First-principles data

Task: estimate the r2SCAN result for Sc2TiAl in P4/mmm.
Answer: L* 78, CIE a* 3, CIELAB b* 6 and C* value in CIELAB color space 7

Task: estimate the r2SCAN result for Ag1 In4 Sr5 in P4/mmm.
Answer: L* 80, CIE a* 5, CIELAB b* 1 and C* value in CIELAB color space 5

Task: estimate the r2SCAN result for La2 Rh1 Sn6 in Amm2.
Answer: L* 77, CIE a* 1, CIELAB b* 4 and C* value in CIELAB color space 4

Q: What does r2SCAN give for Ga1 Mn1 Ti2 in P4/mmm?
A: The L* is 80, the CIE a* is -2, the CIELAB b* is -3 and the C* value in CIELAB color space is 4.

Task: estimate the r2SCAN result for Fe3B4 in Immm.
Answer: L* 74, CIE a* 1, CIELAB b* 2 and C* value in CIELAB color space 2

Q: What does r2SCAN give for Cu1 P3 Pt4 Y2 in P-4m2?
A: The L* is 72, the CIE a* is 0.00, the CIELAB b* is 3 and the C* value in CIELAB color space is 3.

Task: estimate the r2SCAN result for Ba1 Cd4 Sr2 in Immm.
Answer: L* 84, CIE a* -3, CIELAB b* 10 and C* value in CIELAB color space 10

Q: What does r2SCAN give for Cu2 In1 La2 in P4/mbm?
A: The L* is 78, the CIE a* is -2, the CIELAB b* is 5 and the C* value in CIELAB color space is 5.

Task: estimate the r2SCAN result for As1 Cr2 in P-62m.
Answer: L* 72, CIE a* -1, CIELAB b* 1 and C* value in CIELAB color space 1

Q: What does r2SCAN give for C2 Nb3 in R-3c?
A: The L* is 79, the CIE a* is 1, the CIELAB b* is 6 and the C* value in CIELAB color space is 6.

Task: estimate the r2SCAN result for In1 Ni6 Sb1 in Pmm2.
Answer: L* 79, CIE a* 0.00, CIELAB b* 11 and C* value in CIELAB color space 11

Task: estimate the r2SCAN result for Ag5 Al5 Zn2 in C2/m.
Answer: L* 91, CIE a* 0.00, CIELAB b* 0.00 and C* value in CIELAB color space 0.00